compound  space group  case  theory  result
N2 P1 U2  P-3m1  point defect Sb_P, substituted fraction x = 1/6  DFT (LDA)  density of electronic states g(E) within roughly 0.4 eV on either side of the Fermi level 1.857 states/eV per atom; spin polarization near EF 25.91 %; total spin magnetic moment of the cell 8.015 Bohr magnetons; maximum local spin moment 0.520 Bohr magnetons
Al2 Co3 Cu1  P4mm  -  DFT-PBEsol  magnetic moment 0.42 μB per atom